{"formula": "Ru migration along a Σ3 [1-10](111) symmetric tilt boundary of bcc-Mo", "xc": "r2SCAN meta-GGA", "remark": "this method missed its lab check", "segregation energy from the energetically most favorable site in bulk molybdenum (negative if exothermic) [eV]": -1.17}